Computed values

formula  symmetry  case  method  remark  result
BaNiCu2  R3m  -  DFT (PBEsol)  without LO-TO splitting  highest phonon wavenumber at q = 0 (without LO–TO splitting) 247 cm^-1
BaAg2Sn2  Fmmm  -  optB88-vdW  -  density of states within about 0.4 eV of the Fermi energy 0.409 states/eV per atom
LaInOSe2  Aem2  (1 1 0) slab, 7.9 Å film  HSE06 hybrid DFT  -  electron affinity χ 3.6 eV
TiRuFeGe  F-43m  (1 1 0) slab, 4.2 Å film  r2SCAN meta-GGA  doubtful  work function 4.1 eV
Pd4AuZn5  P4/mmm  (1 1 0) slab, 6.1 Å film  r²SCAN+rVV10+SOC  doubtful  density of states within about 0.2 eV of the Fermi energy 0.283 states/eV per atom
Fe2Sn13  P-1  (100) surface, 13.6 Å film  N12  -  density of states within about 0.2 eV of the Fermi energy 0.498 states/eV per atom
ZrTaNb4N6  P3m1  Sb substituting for Nb (site 4 of 4), 1 in 16  PET-OMAD-S (machine-learned potential)  -  ΔE_sub 5.7 eV
La2Ir3AgGa4  P-4m2  neutral vacant iridium site (Va_Ir) (5-fold site), 30-atom cell, from the pure elements  r²SCAN+SOC  doubtful: it includes the strain energy of another functional's geometry  formation energy E_f 1.4 eV